{"compound": "HgN2", "space_group": "C2/m", "method": "PBEsol", "formation energy per atom [eV atom⁻¹]": 0.10}
{"compound": "SrBO3", "space_group": "P1", "method": "LAK", "CBM effective mass [m_0]": 0.80}
{"compound": "orthorhombic Sn3Co2Mn", "space_group": "Cmmm", "system": "under biaxial strain of +2% in the (100) plane, other dimensions fixed", "method": "PBEsol", "magnetization M [Bohr magnetons per atom]": 0.53}
{"compound": "Fr2SeS2", "space_group": "Cmc21", "method": "PBEsol", "longitudinal sound velocity v_l (polycrystalline) [km/s]": 2.038, "v_t (polycrystal) [km/s]": 1.158, "θ_D from elastic constants [K]": 117.2}
{"compound": "NaZnAs", "space_group": "P63/mmc", "method": "PBEsol", "lowest q = 0 optical phonon frequency ν_opt (minus sign if imaginary) [1/cm]": 44.47}
{"compound": "monoclinic BiBaAs", "space_group": "P2_1/m", "method": "mBEEF", "formation energy per atom [eV atom⁻¹]": -0.86}
{"compound": "tetragonal Pb2Ru", "space_group": "I4/mcm", "method": "LDA", "average DOS within approximately ±0.4 eV of the Fermi level [states/eV per atom]": 0.906, "maximum phonon frequency at Γ (simulation cell) [1/cm]": 181.4}
{"compound": "orthorhombic Ga3AlZn4La2", "space_group": "C222", "method": "r2SCAN", "lowest q = 0 optical phonon frequency ν_opt (minus sign if imaginary) [1/cm]": 62.34}